Compound; Case; Method; Remark; Result
bimolecular gas-phase exchange MoF5 + AlCl3 → MoClF4 + AlCl2F; -; ωB97X-D3(BJ); -; "first reactant's reacting Mo–F bond length 1.81 Å; Mayer bond order of the reacting Mo-F bond in the first reactant 0.96; Hirshfeld atomic charge on molybdenum in reactant 1 1.08 e; reacting Al-Cl bond distance in reactant 2 2.07 Å; Mayer bond order in reactant 2 of the Al–Cl bond involved in the reaction 1.27; Hirshfeld (stockholder) charge of aluminum in the second reactant 0.54 e"
the gas-phase ligand exchange MoF6 + SiH2Cl2 → MoHF5 + SiHCl2F; -; ωB97X-D3(BJ); -; "first reactant's reacting Mo–F bond length 1.82 Å; Mayer bond order of the reacting Mo-F bond in the first reactant 0.97; Hirshfeld atomic charge on molybdenum in reactant 1 1.15 e; reacting Si-H bond distance in reactant 2 1.47 Å; Mayer bond order in reactant 2 of the Si–H bond involved in the reaction 0.94; Hirshfeld (stockholder) charge of silicon in the second reactant 0.35 e"
the gas-phase reaction MoF6 + cyclo[NHSiH2NHSiH2] → Mo(NHSiH2NHSiH2F)F5; "second reactant: a molecular model of a silazane ring of two Si; surface modeled: silicon nitride"; ωB97X-D3(BJ); -; "molybdenum–fluorine distance across the broken bond in the product 5.99 Å; residual Mo···F Mayer bond order in the product after cleavage of that bond 0.00; r_Mo–N (new bond, product geometry) 1.89 Å; Mayer bond order (MBO) of the newly formed Mo–N bond in the product 1.32; r_Si–F (new bond, product geometry) 1.60 Å; Mayer bond order (MBO) of the newly formed Si–F bond in the product 1.10"
intermediate complex in the ligand exchange MoOF4 + AlI3 → MoOF3I + AlFI2 in the gas phase; singlet, with both the old and the new bonds, off the path; ωB97X-D3(BJ); -; "r_Mo–F (bond cleaved in the reaction) 2.06 Å; Mo-F MBO (bond broken on reaction) 0.39; r_Al–I (bond cleaved in the reaction) 2.56 Å; Al-I MBO (bond broken on reaction) 0.76; Mo–I separation for the bond created by the reaction 3.00 Å; Mo-I Mayer bond order (bond formed by the reaction) 0.61"
gas-phase reaction MoOF4 + cyclo[OSiH2OSiH2OSiH2] → MoO(OSiH2OSiH2OSiH2F)F3; "second reactant: a molecular model of a siloxane ring of three Si; surface modeled: silica"; ωB97X-D3(BJ); the new group bends back onto the metal, which a surface may not allow; "molybdenum–fluorine distance across the broken bond in the product 2.54 Å; residual Mo···F Mayer bond order in the product after cleavage of that bond 0.15; r_Mo–O (new bond, product geometry) 1.84 Å; Mayer bond order (MBO) of the newly formed Mo–O bond in the product 0.98; r_Si–F (new bond, product geometry) 1.64 Å; Mayer bond order (MBO) of the newly formed Si–F bond in the product 0.91"
transition state of the gas-phase ligand metathesis of MoF6 with SiH2Cl2 yielding MoHF5 and SiHCl2F; singlet path; ωB97X-D3(BJ); -; "Mo-F distance (breaking bond) 2.00 Å; Mayer bond order (MBO) of the Mo–F bond being broken 0.56; Si-H distance (breaking bond) 1.56 Å; Mayer bond order (MBO) of the Si–H bond being broken 0.52; forming Mo–H bond length 1.88 Å; Mayer's bond order for the nascent molybdenum-hydrogen bond 0.43"
intermediate complex in the ligand exchange MoO2F2 + Al(CH3)2Cl → MoO2ClF + Al(CH3)2F in the gas phase; singlet, with both the old and the new bonds; ωB97X-D3(BJ); -; "r_Mo–F (bond cleaved in the reaction) 2.13 Å; Mo-F MBO (bond broken on reaction) 0.32; r_Al–Cl (bond cleaved in the reaction) 2.34 Å; Al-Cl MBO (bond broken on reaction) 0.50; Mo–Cl separation for the bond created by the reaction 2.45 Å; Mo-Cl Mayer bond order (bond formed by the reaction) 0.67"
gaseous MoFCl4; name: tetrachlorofluoromolybdenum; ωB97X-D3(BJ); -; "R_Mo–F 1.799 Å; shortest central atom–ligand distance d(Mo–Cl) 2.208 Å; largest Mo–Cl separation between centre and ligand 2.284 Å; smallest Cl–Mo–Cl valence angle 91 degrees; θ_max(Cl–Mo–Cl) 177 degrees; smallest Cl–Mo–F bond angle 88 degrees"
the transition state of the gas-phase ligand exchange MoF6 + Zn(C2H5)2 → Mo(C2H5)F5 + Zn(C2H5)F; singlet path; ωB97X-D3(BJ); -; "Mo-F distance (breaking bond) 1.87 Å; Mayer bond order (MBO) of the Mo–F bond being broken 0.83; Zn-C distance (breaking bond) 2.00 Å; Mayer bond order (MBO) of the Zn–C bond being broken 0.77; forming Mo–C bond length 3.05 Å; Mayer's bond order for the nascent molybdenum-carbon bond 0.30"
prereaction complex for gas-phase formation of MoO2(HCOO)F and HF from MoO2F2 and HCOOH by protonolysis; singlet; ωB97X-D3(BJ); -; "r_Mo–F (bond cleaved in the reaction) 1.86 Å; Mo-F MBO (bond broken on reaction) 0.82; r_H–O (bond cleaved in the reaction) 1.00 Å; H-O MBO (bond broken on reaction) 0.89; Mo–O separation for the bond created by the reaction 2.26 Å; Mo-O Mayer bond order (bond formed by the reaction) 0.33"
gaseous MoF2Cl3⁻; triplet, anion of: trichlorodifluoromolybdenum; ωB97X-D3(BJ); -; "Mo–F distance (center to ligand) 1.854 Å; shortest central atom–ligand distance d(Mo–Cl) 2.275 Å; largest Mo–Cl separation between centre and ligand 2.390 Å; smallest Cl–Mo–Cl valence angle 92 degrees; θ_max(Cl–Mo–Cl) 177 degrees; smallest Cl–Mo–F bond angle 89 degrees"
prereaction complex for gas-phase formation of MoO(HCOO)F3 and HF from MoOF4 and HCOOH by protonolysis; singlet; ωB97X-D3(BJ); -; "r_Mo–F (bond cleaved in the reaction) 1.90 Å; Mo-F MBO (bond broken on reaction) 0.73; r_H–O (bond cleaved in the reaction) 0.99 Å; H-O MBO (bond broken on reaction) 0.91; Mo–O separation for the bond created by the reaction 2.37 Å; Mo-O Mayer bond order (bond formed by the reaction) 0.28"
gas-phase ligand-transfer reaction leading from MoF6 + Al(N(CH3)2)3 to Mo(N(CH3)2)F5 + Al(N(CH3)2)2F; -; ωB97X-D3(BJ); -; "first reactant's reacting Mo–F bond length 1.82 Å; Mayer bond order of the reacting Mo-F bond in the first reactant 0.97; Hirshfeld atomic charge on molybdenum in reactant 1 1.15 e; reacting Al-N bond distance in reactant 2 1.78 Å; Mayer bond order in reactant 2 of the Al–N bond involved in the reaction 1.11; Hirshfeld (stockholder) charge of aluminum in the second reactant 0.58 e"
the gas-phase ligand exchange MoO2F2 + AlCl3 → MoO2ClF + AlCl2F; -; ωB97X-D3(BJ); -; "first reactant's reacting Mo–F bond length 1.84 Å; Mayer bond order of the reacting Mo-F bond in the first reactant 0.82; Hirshfeld atomic charge on molybdenum in reactant 1 1.10 e; reacting Al-Cl bond distance in reactant 2 2.07 Å; Mayer bond order in reactant 2 of the Al–Cl bond involved in the reaction 1.27; Hirshfeld (stockholder) charge of aluminum in the second reactant 0.54 e"
gas-phase reaction MoF6 + Si(NH2)4 → Mo(NH2)F5 + SiF(NH2)3; "second reactant: a molecular model of an amino group; surface modeled: silicon nitride"; ωB97X-D3(BJ); -; "first reactant's reacting Mo–F bond length 1.82 Å; Mayer bond order of the reacting Mo-F bond in the first reactant 0.97; Hirshfeld atomic charge on molybdenum in reactant 1 1.15 e; reacting Si-N bond distance in reactant 2 1.72 Å; Mayer bond order in reactant 2 of the Si–N bond involved in the reaction 1.18; Hirshfeld (stockholder) charge of silicon in the second reactant 0.46 e"
gas-phase reaction MoOF4 + Si(O)(OSiH3)2 → MoO(OSiF(OSiH3)2)F3; "second reactant: a molecular model of a silanone, which is an Si=O; surface modeled: silica"; ωB97X-D3(BJ); -; "first reactant's reacting Mo–F bond length 1.84 Å; Mayer bond order of the reacting Mo-F bond in the first reactant 0.90; Hirshfeld atomic charge on molybdenum in reactant 1 1.13 e"